{"formula": "bare W(110) versus amorphous Si₃N₄ with surface densities of 4.3 nm⁻² NH₂ and 4.3 nm⁻² NH", "case": "initial uptake of Mo(CO)6 after the inhibitor butyl(dimethylamino)dimethylsilane (100 Pa; a layer with a one-molecule gap in each cell wherever it stays), precursor partial pressure 10 Pa", "xc": "transition-state theory on rev-vdW-DF2//r2SCAN+rVV10 (no better than guessing on published processes)", "remark": "this method missed its lab check on sticking probabilities; first steps on ideal surfaces, not a film's selectivity; one patch of a glass that a learned potential made; the slab has a lower form; this approach missed its lab check on selectivity; uptake on W(110) is rough", "log10[uptake rate on W(110) / uptake rate on Si₃N₄] at 150 °C": 13.2, "log10[uptake rate on W(110) / uptake rate on Si₃N₄] at 250 °C": 11.5, "log10[uptake rate on W(110) / uptake rate on Si₃N₄] at 350 °C": 10.3}